Calculated properties

We ran GGA-PBEsol on Pt6Fe5Mn (#65) (remark: not the ground state) and found that its magnetic moment is 1.65 μB/atom.

When VOBr2 (Immm) (spins ferromagnetic) is calculated with MVS, the magnetic moment is 0.25 μB/atom.

When PtCoMnV (#47) is calculated with DFT-LDA, the magnetic moment is 0.28 μB/atom.

When Ir2Fe (#164) (120° spiral magnetic order) is calculated with DFT-LDA, the magnetic moment is 0.00 μB/atom.

When VIn2F6 (#12) ((001)-layered antiferromagnetic order) is calculated with PBE0, the magnetic moment is 0.00 μB/atom.

When Fe2InSe2 (I4/mmm) is calculated with r²SCAN-L, the magnetic moment is 1.14 μB/atom.

We ran r²SCAN on TiN (#187) and found that its magnetic moment is 0.38 μB/atom.

We ran HSE on Co4Y2Si3P (#99) ((001)-layered antiferromagnetic order) and found that its magnetic moment is 0.15 μB/atom.

We ran r²SCAN on Mn3AsCl2Br (#6) (biaxially strained by -0.5% in the (010) plane) and found that its magnetic moment is 2.11 μB/atom.

When Pb3SnZn2Rh8Fe2 (#139) (uniaxial [001] strain of +0.8%) is calculated with GGA-PBEsol, the magnetic moment is 0.49 μB/atom.

We ran HSE on Cu2Ni3Co5 (#38) and found that its magnetic moment is 1.21 μB/atom.

When VOF2 (Imm2) (spins 90° spiral) is calculated with LDA+U, the magnetic moment is 0.00 μB/atom.